NaPbLaIr6B7N7Te12 (P3) was studied in r2SCAN+rVV10, where its total magnetic moment per atom equals 0.0 μB per atom. Within r2SCAN, Mg4ThN4 (I4/m) is found to have a total magnetic moment per atom of 0.0 μB per atom. ordered Mg0.75Cd0.25In2S4 (P2/m) was studied in r2SCAN+rVV10, where its total magnetic moment per atom equals 0.0 μB per atom. Within r2SCAN, KHf2Ta6C4Se8 (P-3m1) is found to have a total magnetic moment per atom of 0.0 μB per atom. Ca15GeSe6S10 (Im-3m) was studied in r2SCAN+rVV10, where its total magnetic moment per atom equals 0.0 μB per atom. SnBiSbTe (R3m) was studied in r2SCAN+rVV10, where its total magnetic moment per atom equals 0.0 μB per atom. Y2O3 (P42/nmc) was studied in r2SCAN, where its total magnetic moment per atom equals 0.0 μB per atom. Within r2SCAN+U+rVV10, V2TeO8 (P-3) is found to have a total magnetic moment per atom of 0.0 μB per atom. Within r2SCAN+rVV10, Se2S (C2) is found to have a total magnetic moment per atom of 0.0 μB per atom. Nb8FeSi3 (P422) was studied in r2SCAN, where its total magnetic moment per atom equals 0.0 μB per atom. Within r2SCAN+rVV10, Ba3OTe2 (Pnma) is found to have a total magnetic moment per atom of 0.0 μB per atom. BTe (R-3m) was studied in vdW-DF-cx, where its total magnetic moment per atom equals 0.0 μB per atom.